Task: estimate the DFT (PBE) result for CdLi2Sn in Fm-3m, no. 225.
Answer: calculated band gap 0.00 eV

Q: What does DFT (LDA) give for the (110) surface of Mg2SSe in P4/mmm, no. 123 (t_film = 5.3 Å)?
A: The calculated band gap is 2.72 eV.

Task: estimate the TPSS result for GeO4Si in P2_1/c, no. 14.
Answer: calculated band gap 2.82 eV

Task: estimate the DFT (PBE) result for LiMg2NaO8V2 in Amm2, no. 38.
Answer: calculated band gap 3.49 eV

Task: estimate the DFT (r2SCAN) result for a sheet of GeS4Sn in P2/m, no. 10 (2-layer slab).
Answer: calculated band gap 1.14 eV

Q: What does HSE06@PBE give for the (010) surface of monoclinic HfO2 (t_film = 5.2 Å)?
A: The calculated band gap is 3.43 eV.
In experiments on bulk HfO2 (monoclinic, P21/c), the band gap is 5.7 eV.

Task: estimate the HSE06@PBE result for the (010) surface of AlAs3Ga2 in Imm2, no. 44 (t_film = 18.3 Å).
Answer: calculated band gap 1.58 eV

Task: estimate the PBE+D3 result for CdHgSTe in R3m, no. 160.
Answer: calculated band gap 0.00 eV